- tetragonal YCoC (P4₂/mmc, no. 131), B-for-C substitution (BC), on 1 of 8 sublattice sites: r2SCAN meta-GGA cell length a 3.652 Å, unit-cell parameter c 6.937 Å, mean distance between the dopant and its 2 nearest neighbours 1.858 Å, atomic volume change ΔΩ/Ω_0 1.339 %